| formula | symmetry | functional | result |
|---|---|---|---|
| YNi2GeP | I4mm, No. 107 | r2SCAN meta-GGA | number of 4d electrons per yttrium atom in filled states 2.2; occupied Y 4d band center relative to the Fermi level -3.19 eV; number of 3d electrons per nickel atom in filled states 8.9; occupied Ni 3d band center relative to the Fermi level -2.26 eV; number of 4s electrons per germanium atom in filled states 1.4; occupied Ge 4s band center relative to the Fermi level -9.55 eV |
| CsCrO3F | Cc | r2SCAN meta-GGA | number of 2p electrons per fluorine atom in filled states 5.5; normalized first moment of the occupied F 2p projected density of states about the VBM -3.60 eV |
| NaOH (sodium hydroxide) | Pbcm, No. 57 | r2SCAN meta-GGA | number of 2p electrons per oxygen atom in filled states 5.2; normalized first moment of the occupied O 2p projected density of states about the VBM -1.73 eV; number of 1s electrons per hydrogen atom in filled states 0.3; normalized first moment of the occupied H 1s projected density of states about the VBM -4.72 eV |
| Pd2Pt3Cu | C2/c, No. 15 | r2SCAN meta-GGA | number of 4d electrons per palladium atom in filled states 9.3; occupied Pd 4d band center relative to the Fermi level -2.84 eV; number of 5d electrons per platinum atom in filled states 9.0; occupied Pt 5d band center relative to the Fermi level -3.25 eV; number of 3d electrons per copper atom in filled states 9.8; occupied Cu 3d band center relative to the Fermi level -2.05 eV |
| NaCaMgFeSi4O12 | C2 | r2SCAN+U | number of 3d electrons per iron atom in filled states 5.6; normalized first moment of the occupied Fe 3d projected density of states about the VBM -5.48 eV; number of 3p electrons per silicon atom in filled states 0.9; normalized first moment of the occupied Si 3p projected density of states about the VBM -4.49 eV; number of 2p electrons per oxygen atom in filled states 5.2; normalized first moment of the occupied O 2p projected density of states about the VBM -2.66 eV |
| La4CuGe3 | Pmm2, No. 25 | r2SCAN meta-GGA | number of 4s electrons per germanium atom in filled states 1.4; occupied Ge 4s band center relative to the Fermi level -8.26 eV; number of 4p electrons per germanium atom in filled states 2.9; occupied Ge 4p band center relative to the Fermi level -2.22 eV |
| K2CoWO2(PO4)2 | P41212, No. 92 | r2SCAN+U | number of 3p electrons per phosphorus atom in filled states 1.0; normalized first moment of the occupied P 3p projected density of states about the VBM -5.65 eV; number of 2p electrons per oxygen atom in filled states 5.0; normalized first moment of the occupied O 2p projected density of states about the VBM -3.42 eV |
| Na8As2Se | C2/m, No. 12 | r2SCAN+rVV10 | number of 4s electrons per arsenic atom in filled states 1.8; normalized first moment of the occupied As 4s projected density of states about the VBM -9.03 eV; number of 4p electrons per arsenic atom in filled states 4.8; normalized first moment of the occupied As 4p projected density of states about the VBM -0.85 eV; number of 4p electrons per selenium atom in filled states 5.3; normalized first moment of the occupied Se 4p projected density of states about the VBM -2.48 eV |
| Mg3Ir4Al7 | C2/m, No. 12 | r2SCAN meta-GGA | number of 5d electrons per iridium atom in filled states 8.4; occupied Ir 5d band center relative to the Fermi level -3.13 eV; number of 3p electrons per aluminum atom in filled states 2.3; occupied Al 3p band center relative to the Fermi level -3.78 eV |
| Ta4W3Al | Pmmm | r2SCAN meta-GGA | number of 5d electrons per tantalum atom in filled states 4.0; occupied Ta 5d band center relative to the Fermi level -2.29 eV; number of 5d electrons per tungsten atom in filled states 5.0; occupied W 5d band center relative to the Fermi level -2.11 eV; number of 3p electrons per aluminum atom in filled states 2.4; occupied Al 3p band center relative to the Fermi level -3.18 eV |
| Y4CuIn3 | P4/mmm, No. 123 | r2SCAN meta-GGA | number of 4d electrons per yttrium atom in filled states 2.1; occupied Y 4d band center relative to the Fermi level -1.97 eV; number of 3d electrons per copper atom in filled states 9.7; occupied Cu 3d band center relative to the Fermi level -3.14 eV; number of 5s electrons per indium atom in filled states 1.2; occupied In 5s band center relative to the Fermi level -5.83 eV |
| Ti2Fe4GaAl | P4/mmm, No. 123 | r2SCAN meta-GGA | number of 4p electrons per gallium atom in filled states 2.7; occupied Ga 4p band center relative to the Fermi level -3.32 eV; number of 3p electrons per aluminum atom in filled states 2.6; occupied Al 3p band center relative to the Fermi level -3.16 eV |